Calculated properties

r2SCAN+rVV10 run on CdZnTe2 (100) [zincblende (110)] covered by Cu (111) finished: shortest interatomic distance across the interface = 2.56 angstrom, dipole potential step across the interface = 0.518 eV
r2SCAN+rVV10 run on F-43m NbRuSb(110) on P3121 B2O3(01-11) finished: work of interfacial separation = 0.469 J/m², shortest interatomic distance across the interface = 2.17 angstrom, dipole potential step across the interface = -0.466 eV